First-principles data

r2SCAN+rVV10//rev-vdW-DF2 gives TiNF* decomposition to TiF* + N* on the mixed N–Ti termination of TiN(100) (remark: this method puts whole depositions too far uphill) a reaction energy at infinite separation of the adsorbed species of 3.15 eV. rev-vdW-DF2 gives cyclo[CCH2CH2CHCCH2CH2CH]* → cyclo[CCH2CH2CHCCHCH2CH]* + H* on Ir(111) (remark: not checked against measurements) a reaction energy at infinite separation of the adsorbed species of -0.38 eV. optB88-vdW//rev-vdW-DF2 gives the elementary step CF2* + * → CF* + F* on Rh(211) (remark: not checked against measurements) a reaction energy at infinite separation of the adsorbed species of -0.85 eV. r2SCAN+rVV10//rev-vdW-DF2 predicts that Si2H6* → SiH3SiH2* + H* on Ru(0001) already carrying 5.9 × 10¹⁴ O adatoms/cm² (1.02 nm² surface supercell) (remark: not checked against measurements; an adsorbate has partly split; it may split as it lands) has a reaction energy at infinite separation of the adsorbed species of 0.03 eV. RPBE//r2SCAN+rVV10 predicts that the reaction SiMe3(NMe2) → SiMe3* + NMe2* (SiMe3(NMe2) = (dimethylamino)trimethylsilane) on W(110), with half a layer of O in threefold hollows (2×1) (1.13 nm² cell) (remark: not checked against measurements) has a ΔEr for forming the adsorbed products from the non-interacting reactants of 0.64 eV. r2SCAN+rVV10 gives the reaction As-Se + H2O → As-OH + H-Se of one molecule with one As-Se bond in amorphous phase of As2Se3 (attack on the As of one AsSe3 unit, at a 2.4 Å bond selected for a low-lying TS and product, leaving Se shared by 2 As at an angle of 86°) (remark: this method missed its lab check on reaction energies; a learned potential made the glass; the molecule falls apart with next to no barrier) a reaction energy relative to the gas-phase molecule and the pristine glass (negative = exothermic) of 0.30 eV. rev-vdW-DF2 predicts that cyclo[CH(CH2CH3)CH2CH2CH2CH2]* → cyclo[C(CH2CH3)CH2CH2CH2CH2]* + H* on Mo(110) (remark: not checked against measurements) has a reaction energy at infinite separation of the adsorbed species of -0.27 eV. r2SCAN+rVV10 predicts that the reaction BuSH → SBu* + H* (by S-H scission, opening one of the surface's Si-O bonds; BuSH = butanethiol) on non-crystalline SiO2 with 4.1 surface OH groups per square nanometer (1.45 nm² surface unit cell) (remark: not checked against measurements; one patch of a glass that a learned potential made; the slab has a lower form) has a ΔEr for forming the adsorbed products from the non-interacting reactants of -0.28 eV. r2SCAN+rVV10//rev-vdW-DF2 gives Br loss from SiBrCl* to give SiCl* and Br* on the Si-terminated (10-11) facet of hexagonal-phase MoSi2 (remark: not checked against measurements; the surface itself rearranges) a reaction energy at infinite separation of the adsorbed species of -0.66 eV. r2SCAN+rVV10//rev-vdW-DF2 predicts that bond scission in adsorbed SiHI yielding SiI* + H* on the Si/Ti-terminated (131) plane of the C54 polymorph of TiSi2 (Miller indices for a < b < c) (remark: not checked against measurements; the surface itself rearranges) has a reaction energy at infinite separation of the adsorbed species of 0.67 eV. optB88-vdW//rev-vdW-DF2 predicts that amidinate ligand loss Al(Me-amd)(CH3)* → Al(CH3)* + Me-amd* on mixed Al/Sc-terminated Al3Sc(111) (Me-amd: N,N'-dimethylacetamidinate) (remark: this method puts whole depositions too far uphill) has a reaction energy at infinite separation of the adsorbed species of 0.00 eV. r2SCAN+rVV10//rev-vdW-DF2 predicts that the reaction SiHCl3* → SiHCl2* + Cl* on Ni(111) (remark: not checked against measurements) has a reaction energy at infinite separation of the adsorbed species of -1.86 eV. optB88-vdW//rev-vdW-DF2 gives CH2CC(a) → CH2C(a) + C(a) on RuSi(110) (CsCl prototype, Ru/Si termination) (remark: not checked against measurements) a reaction energy at infinite separation of the adsorbed species of 0.13 eV. optB88-vdW//rev-vdW-DF2 predicts that the reaction SiClF3* → SiF3* + Cl* on Si-terminated CoSi2(111) (remark: not checked against measurements) has a reaction energy at infinite separation of the adsorbed species of -0.66 eV. ωB97M-V//r2SCAN+rVV10 gives the reaction O-H* + (O)2MoF4* → (O)3MoF3* + HF (later ligand exchange; following O-H* + MoF6 → O-MoF5* + HF and then O-H* + O-MoF5* → (O)2MoF4* + HF; the grafted Mo is bonded to two O and one OH of the surface) on hydroxylated (0001) surface of α-Al2O3 with a bridging OH density of 15.3 nm⁻² (surface cell area 1.37 nm²) (remark: not checked against measurements) a ΔE to the non-interacting products (reaction energy) of 0.94 eV, a ΔEr at the best site identified, products at infinite separation of -0.01 eV, a ΔEr to the adsorbed product state, prior to desorption of 0.36 eV and an E_des (product) of 0.58 eV. optB88-vdW//rev-vdW-DF2 gives AlHF* → AlF* + H* on the Al-terminated Al3Ti(110) surface (remark: this method puts whole depositions too far uphill) a reaction energy at infinite separation of the adsorbed species of 0.20 eV. rev-vdW-DF2//r2SCAN+rVV10 predicts that the reaction Cl* + H* → HCl(g) (recombinative desorption) with one atom from each of two neighbouring top atoms that aren't dimerised (SiH-Cl and SiH-H) on otherwise H-covered Si(001)-2×1 under +3.0% in-plane strain (surface cell area 2.51 nm²) (remark: not checked against measurements) has a ΔE to the non-interacting products (reaction energy) of 0.96 eV, a ΔEr to the adsorbed product state, prior to desorption of 0.84 eV and an E_des (product) of 0.12 eV. RPBE//r2SCAN+rVV10 gives the reaction CF3C2H4SH → C3H4F3S* + H* (by C-H scission) on bare Cu(111) (0.88 nm² cell) (remark: not checked against measurements) an adsorbed-product state energy with respect to the isolated reactants (with annealing of the surface) of 1.40 eV. PBE0-D3(BJ) on r2SCAN+rVV10 geometries predicts that the reaction Si-N + HF → Si-F + H-N of one molecule with one Si-N bond in hydrogenated amorphous silicon nitride (a-SiN:H, 20 at.% H, Si44N62H26 supercell) (one representative bond, d(Si–N) = 1.76 Å, forming ∠Si–N–Si = 120° and 122°, attacked Si bound to 4 N, leaving N to 3 Si) (remark: the same calculation in r2SCAN+rVV10 missed its lab check on reaction energies; the glass is a bond-switching model; other bonds change too; the attacked bond doesn't fully break) has a reaction energy relative to the gas-phase molecule and the pristine glass (negative = exothermic) of 0.62 eV. HSE06-D3(BJ)//r2SCAN+rVV10 predicts that the reaction C2F3O2* + H* → CF3COOH at a full inhibitor layer of CF3COOH (bound by CF3COOH + NH2* → C2O2F3* + NH3; 3.4 per nm²) on a-Si3N4 with 4.3 NH2/nm² and 4.3 NH/nm² (1.16 nm² surface unit cell) (remark: r2SCAN+rVV10 missed its lab check on layers' densities and losses; its edge-sharing tetrahedra may be unusually reactive; one patch of a glass that a learned potential made; the slab has a lower form) has an energy change of reaction, with the gaseous product released from the surface of 3.76 eV. ωB97M-V//r2SCAN+rVV10 gives the reaction O-H* + O-Hf(C5H5)(NMe2)2* → (O)2Hf(C5H5)(NMe2)* + HNMe2 (later ligand exchange; following O-H* + HfCp(NMe2)3 → O-Hf(C5H5)(NMe2)2* + HNMe2; the grafted Hf is bonded to one O and one OH of the surface) on non-crystalline HfO2 with 6.7 surface OH per nm² (surface cell area 1.19 nm²) (remark: not checked against measurements; one patch of a glass that a learned potential made) a ΔE to the non-interacting products (reaction energy) of -0.49 eV and a ΔEr to the adsorbed product state, prior to desorption of -0.22 eV. r2SCAN+rVV10//rev-vdW-DF2 predicts that SiHN(CH3)2* → SiN(CH3)2* + H* on Ni/Si-terminated NiSi(111) (remark: not checked against measurements) has a reaction energy at infinite separation of the adsorbed species of -0.48 eV. optB88-vdW//rev-vdW-DF2 gives ligand transfer from Al(CH3CH(CH2)CH3)3Cl* to RuCl(CO)3* giving Al(CH3CH(CH2)CH3)2Cl* and Ru(CH3CH(CH2)CH3)Cl(CO)3* on Al-terminated RuAl(100) (remark: this method puts whole depositions too far uphill) a reaction energy at infinite separation of the adsorbed species of 0.34 eV. RPBE//rev-vdW-DF2 predicts that AlI* + H* -> Al* + HI* on IrAl(110) (Al/Ir termination) (remark: this method puts whole depositions too far uphill) has a reaction energy at infinite separation of the adsorbed species of 2.34 eV.